Simulation summary

crystal; system; functional; remark; result
gaseous SiH2I; name: iodosilyl radical; G0W0@ωB97X-D3(BJ)//ωB97X-D3(BJ); not checked against measurements; "EB of occupied level 1 (numbered from the HOMO, degenerate levels grouped) 8.7 eV; EB of occupied level 2 (numbered from the HOMO, degenerate levels grouped) 10.1 eV; EB of occupied level 3 (numbered from the HOMO, degenerate levels grouped) 10.3 eV; EB of occupied level 4 (numbered from the HOMO, degenerate levels grouped) 10.8 eV; EB of occupied level 5 (numbered from the HOMO, degenerate levels grouped) 12.0 eV; EB of occupied level 6 (numbered from the HOMO, degenerate levels grouped) 12.3 eV"
gaseous GaCpMe; name: (cyclopentadienyl)(methyl)gallium; G0W0@ωB97X-D3(BJ)//ωB97X-D3(BJ); not checked against measurements; "EB of occupied level 1 (numbered from the HOMO, degenerate levels grouped) 6.9 eV; EB of occupied level 2 (numbered from the HOMO, degenerate levels grouped) 8.4 eV; EB of occupied level 3 (numbered from the HOMO, degenerate levels grouped) 8.7 eV; EB of occupied level 4 (numbered from the HOMO, degenerate levels grouped) 10.7 eV; EB of occupied level 5 (numbered from the HOMO, degenerate levels grouped) 11.5 eV; EB of occupied level 6 (numbered from the HOMO, degenerate levels grouped) 13.0 eV"
gaseous InMe2(NCO); name: (isocyanato)dimethylindium; G0W0@ωB97X-D3(BJ)//ωB97X-D3(BJ); -; EB of occupied level 1 (numbered from the HOMO, degenerate levels grouped) 9.9 eV
gaseous GeMeBr; name: bromo(methyl)germanium; G0W0@ωB97X-D3(BJ)//ωB97X-D3(BJ); -; "EB of occupied level 1 (numbered from the HOMO, degenerate levels grouped) 9.1 eV; EB of occupied level 2 (numbered from the HOMO, degenerate levels grouped) 10.7 eV; EB of occupied level 3 (numbered from the HOMO, degenerate levels grouped) 11.6 eV; EB of occupied level 4 (numbered from the HOMO, degenerate levels grouped) 14.5 eV; EB of occupied level 5 (numbered from the HOMO, degenerate levels grouped) 16.3 eV"
gaseous PdOCl; name: chlorooxopalladium; G0W0@ωB97X-D3(BJ)//ωB97X-D3(BJ); not checked against measurements; "EB of occupied level 1 (numbered from the HOMO, degenerate levels grouped) 10.9 eV; EB of occupied level 2 (numbered from the HOMO, degenerate levels grouped) 11.0 eV; EB of occupied level 3 (numbered from the HOMO, degenerate levels grouped) 11.1 eV; EB of occupied level 4 (numbered from the HOMO, degenerate levels grouped) 11.9 eV; EB of occupied level 5 (numbered from the HOMO, degenerate levels grouped) 12.2 eV; EB of occupied level 6 (numbered from the HOMO, degenerate levels grouped) 12.7 eV"
gaseous SiH2(NEt2); name: (diethylamido)dihydridosilicon; G0W0@ωB97X-D3(BJ)//ωB97X-D3(BJ); not checked against measurements; "EB of occupied level 1 (numbered from the HOMO, degenerate levels grouped) 7.2 eV; EB of occupied level 2 (numbered from the HOMO, degenerate levels grouped) 9.0 eV; EB of occupied level 3 (numbered from the HOMO, degenerate levels grouped) 9.9 eV; EB of occupied level 4 (numbered from the HOMO, degenerate levels grouped) 11.9 eV; EB of occupied level 5 (numbered from the HOMO, degenerate levels grouped) 11.9 eV; EB of occupied level 6 (numbered from the HOMO, degenerate levels grouped) 12.2 eV"
gaseous AlMe2(dmp); name: (3-dimethylaminopropyl)dimethylaluminium; G0W0@ωB97X-D3(BJ)//ωB97X-D3(BJ); -; EB of occupied level 1 (numbered from the HOMO, degenerate levels grouped) 8.8 eV
gaseous BeCl2; name: beryllium dichloride; G0W0@ωB97X-D3(BJ)//ωB97X-D3(BJ); -; EB of occupied level 1 (numbered from the HOMO, degenerate levels grouped) 12.4 eV
gaseous Se(OEt)2; name: diethoxoselenium; G0W0@ωB97X-D3(BJ)//ωB97X-D3(BJ); -; "EB of occupied level 1 (numbered from the HOMO, degenerate levels grouped) 8.6 eV; EB of occupied level 2 (numbered from the HOMO, degenerate levels grouped) 10.7 eV; EB of occupied level 3 (numbered from the HOMO, degenerate levels grouped) 12.1 eV; EB of occupied level 4 (numbered from the HOMO, degenerate levels grouped) 13.3 eV; EB of occupied level 5 (numbered from the HOMO, degenerate levels grouped) 13.8 eV; EB of occupied level 6 (numbered from the HOMO, degenerate levels grouped) 14.3 eV"
gaseous MoH(CO)5; name: pentacarbonylhydridomolybdenum; G0W0@ωB97X-D3(BJ)//ωB97X-D3(BJ); not checked against measurements; "EB of occupied level 1 (numbered from the HOMO, degenerate levels grouped) 8.1 eV; EB of occupied level 2 (numbered from the HOMO, degenerate levels grouped) 8.1 eV; EB of occupied level 3 (numbered from the HOMO, degenerate levels grouped) 8.5 eV; EB of occupied level 4 (numbered from the HOMO, degenerate levels grouped) 8.7 eV; EB of occupied level 5 (numbered from the HOMO, degenerate levels grouped) 10.4 eV; EB of occupied level 6 (numbered from the HOMO, degenerate levels grouped) 10.7 eV"
gaseous GeMe3(CH2tBu); name: trimethyl(neopentyl)germane; G0W0@ωB97X-D3(BJ)//ωB97X-D3(BJ); -; "EB of occupied level 1 (numbered from the HOMO, degenerate levels grouped) 9.8 eV; EB of occupied level 2 (numbered from the HOMO, degenerate levels grouped) 10.3 eV; EB of occupied level 3 (numbered from the HOMO, degenerate levels grouped) 11.5 eV; EB of occupied level 4 (numbered from the HOMO, degenerate levels grouped) 12.0 eV; EB of occupied level 5 (numbered from the HOMO, degenerate levels grouped) 12.9 eV; EB of occupied level 6 (numbered from the HOMO, degenerate levels grouped) 13.6 eV"
gaseous Ru(CO)3(PMe3); name: tricarbonyl(trimethylphosphine)ruthenium; G0W0@ωB97X-D3(BJ)//ωB97X-D3(BJ); not checked against measurements; "EB of occupied level 1 (numbered from the HOMO, degenerate levels grouped) 7.4 eV; EB of occupied level 2 (numbered from the HOMO, degenerate levels grouped) 8.2 eV; EB of occupied level 3 (numbered from the HOMO, degenerate levels grouped) 9.1 eV; EB of occupied level 4 (numbered from the HOMO, degenerate levels grouped) 10.3 eV; EB of occupied level 5 (numbered from the HOMO, degenerate levels grouped) 12.6 eV; EB of occupied level 6 (numbered from the HOMO, degenerate levels grouped) 14.0 eV"
gaseous ZnCl2(OH2); name: aquadichlorozinc; G0W0@ωB97X-D3(BJ)//ωB97X-D3(BJ); -; EB of occupied level 1 (numbered from the HOMO, degenerate levels grouped) 11.2 eV
gaseous SiH3SiH; name: silylsilylene; G0W0@ωB97X-D3(BJ)//ωB97X-D3(BJ); -; "EB of occupied level 1 (numbered from the HOMO, degenerate levels grouped) 8.9 eV; EB of occupied level 2 (numbered from the HOMO, degenerate levels grouped) 11.0 eV; EB of occupied level 3 (numbered from the HOMO, degenerate levels grouped) 12.6 eV; EB of occupied level 4 (numbered from the HOMO, degenerate levels grouped) 16.0 eV; EB of occupied level 5 (numbered from the HOMO, degenerate levels grouped) 18.3 eV"
gaseous RuOF; name: fluorooxoruthenium; G0W0@ωB97X-D3(BJ)//ωB97X-D3(BJ); "not checked against measurements; a ground state's spin is unsure"; "EB of occupied level 1 (numbered from the HOMO, degenerate levels grouped) 8.7 eV; EB of occupied level 2 (numbered from the HOMO, degenerate levels grouped) 9.9 eV; EB of occupied level 3 (numbered from the HOMO, degenerate levels grouped) 10.4 eV; EB of occupied level 4 (numbered from the HOMO, degenerate levels grouped) 13.4 eV; EB of occupied level 5 (numbered from the HOMO, degenerate levels grouped) 13.9 eV; EB of occupied level 6 (numbered from the HOMO, degenerate levels grouped) 14.2 eV"
gaseous C4H2; name: butadiyne; G0W0@ωB97X-D3(BJ)//ωB97X-D3(BJ); -; "EB of occupied level 1 (numbered from the HOMO, degenerate levels grouped) 10.3 eV; EB of occupied level 2 (numbered from the HOMO, degenerate levels grouped) 12.9 eV; EB of occupied level 3 (numbered from the HOMO, degenerate levels grouped) 17.5 eV; EB of occupied level 4 (numbered from the HOMO, degenerate levels grouped) 18.2 eV"